compound	symmetry	system	theory	remark	²⁹Si principal hyperfine coupling constant (smallest in magnitude) [MHz]	middle principal silicon-29 HFC value by magnitude [MHz]	largest-magnitude principal component of A(²⁹Si) [MHz]
4H-SiC	-	Ru_Si, 4H polytype, charge +1, spin 1/2, on the hexagonal site of Si, about C1 symmetry, nucleus: Si with 4 C at 1.88 to 1.91 Å, 3.11 Å from the atom with the most spin	DFT-HSE06	sensitive to the k-mesh; the isotropic part lacks core polarization	-20.0	-20.2	-32.9
diamond cubic Si	Fd-3m, #227	Ni_i-Se_Si pair, charge +1, spin 1/2, about Cs symmetry, nucleus: Si with 4 Si at 2.35 to 2.36 Å, 9.17 Å from the atom with the most spin	DFT-HSE06	probably depends on the cell's size; the isotropic part lacks core polarization	-14.6	-14.7	-17.4
HfSiO4	I4_1/amd, #141	Bi_Hf, charge 0, spin 1/2, about D2d symmetry, nucleus: Si with 4 O at 1.62 to 1.63 Å, 3.03 Å from the atom with the most spin, mean of 2 alike	DFT-HSE06	the isotropic part lacks core polarization	4.18	5.72	5.89